[DFT-PBEsol] Na3AsS4 (I-43m), (001) surface, 10.5 Å film: nearest-neighbor distance averaged over all atoms = 2.435 Å, height difference between the highest and lowest nuclei in the film = 9.587 Å, shortest interatomic contact = 2.177 Å
[PBE+D3(BJ)] ordered In0.5Ga0.5O (R3m, #160), 2D form, 1-layer slab: nearest-neighbor distance averaged over all atoms = 2.044 Å, thickness between the outermost atoms = 4.244 Å, cell length a = 3.261 Å
[HSEsol] berndtite (SnS2) (P-3m1, #164), 2D form, 3-layer: CBM depth below vacuum = 5.1 eV; vs lab value: SnS2 (P-3m1): electron affinity 4.16 eV (single crystal, 300 K, slight surface contamination, possible band bending, XPS and IPES)
[MEAM (force field)] wurtzite AlN (P63mc), (10-10) surface, 13.5 Å film: surface energy γ = 1.6 J/m2
[DFT-PBEsol] ordered Ga0.5Al0.5N (Pmc21, #26), (010) face, d_slab = 16.3 Å: nearest-neighbor distance averaged over all atoms = 1.881 Å, height difference between the highest and lowest nuclei in the film = 14.40 Å, shortest interatomic contact = 1.809 Å
[DFT-PBEsol] TiGe2O6 (C2/c, #15): heat of formation = -2.2 eV/atom
[DFT-PBE] rhombohedral Bi (R-3m): cell length a = 4.586 Å, lattice constant c = 12.14 Å, density ρ = 9.417 g/cm3, nearest-neighbor distance averaged over all atoms = 3.108 Å, shortest interatomic contact = 3.108 Å; vs lab value: a = 4.53, c = 11.8 Å (rhombohedral), density 9.8 g/cm³ (native bismuth)
[rev-vdW-DF2] CuO (P42/mmc, #131), (101) face, d_slab = 7.6 Å: calculated band gap = 0.0 eV
[PBE0@PBE] ordered Si1.5Ge1.5N4 (Pm, #6), point defect C_{N} (site 5 of 8), dopant: C, 6.25%: calculated gap between the highest occupied and lowest unoccupied levels = 2.564 eV, total magnetic moment per cell = 1 μ_B, maximum local spin moment = 0.228 μ_B
[DFT (LDA)] MgCuO2 (I41/amd), (001) surface, 4.5 Å film: surface energy γ = 0.6 J/m2
[PET-OMat-S (machine-learned potential)] HfSnS4 (Imma): heat of formation = -0.9 eV/atom
[DFT-r2SCAN] ordered CsPbBr0.5Cl2.5 (I4/mmm, #139): heat of formation = -1.7 eV/atom
[DFT (LDA)] ordered GaSb0.25As0.75 (P3m1, #156), neutral point defect V_{Sb}, supercell size: 32 atoms (remark: doubtful): total magnetic moment per cell = 0.316 μ_B, maximum local spin moment = 0.069 μ_B
[DFT-PBEsol] ScCoSi (Pnma, #62), (010) face, d_slab = 7.9 Å: surface energy γ = 2.3 J/m2
[DFT-PBEsol] Nb2CN (P-3m1, #164), biaxially strained by +2% in the (0001) plane: electronic density of states near the Fermi level (within about 0.4 eV) = 0.423 states/eV per atom
[PET-OMat-S (machine-learned potential)] NiCuAl (I4mm, #107) (remark: without LO-TO splitting): highest Γ-point phonon frequency = 302 cm^-1
[PBE+D3(BJ)] SnTaVS6 (P312, #149), 2D form, 2-layer: electronic density of states near the Fermi level (within about 0.2 eV) = 0.516 states/eV per atom, spin polarization around the Fermi energy = 58.94 %, maximum local spin moment = 1.240 μ_B
[DFT-PBE] Ga2NAs (P3m1), neutral N vacancy, 36-atom cell: electronic density of states near the Fermi level (within about 0.4 eV) = 0.164 states/eV per atom
[RPBE] LiB2C4 (Amm2): electronic density of states near the Fermi level (within about 0.2 eV) = 0.221 states/eV per atom
[rev-vdW-DF2] TaMoSe4 (P-6m2, #187), point defect W_{Mo}, -0.75% biaxial strain in the (0001) plane, 1/4 doping (remark: doubtful: it includes the strain energy of another functional's geometry): substitution energy E_sub = 0.4 eV
[DFT-PBEsol] IrCuAl2, slab cut parallel to the (110) plane, t ≈ 8 Å, outermost Al atoms replaced with Co: electronic density of states near the Fermi level (within about 0.2 eV) = 1.020 states/eV per atom, spin polarization around the Fermi energy = -39.57 %, maximum local spin moment = 1.729 μ_B
[DFT (LDA)] ordered GaSe0.5S0.5 (P3m1, #156), 2D form, 1-layer slab: energy of cleavage = 0.1 J/m2
[PET-OMat-S (machine-learned potential)] AuP2I (Pmma, #51): heat of formation = 0.1 eV/atom
[SCAN] Ta2Se5 (C2/m, #12): calculated band gap = 0.0 eV